Simulation summary

non-crystalline SiO$_{2}$ with 4.1 surface OH groups per square nanometer, reaction WF6 → WF5* + F* at a full inhibitor layer of acetic acid (bound by AcOH + OH* → C2H3O2* + H2O; 3.4 per nm²), less one molecule per cell,, in-plane cell area 1.45 nm² by ωB97M-V//r²SCAN+rVV10 (remark: not checked against measurements; one patch of a glass that a learned potential made; the slab has a lower form) -> ΔE‡ relative to the separated reactants 0.90 eV, surface reaction barrier starting from the adsorbed state 1.28 eV, increase in TS energy caused by the inhibitor, relative to the uninhibited surface, each at its best site 0.57 eV, reaction energy with the products still adsorbed, referenced to the separated reactants -0.15 eV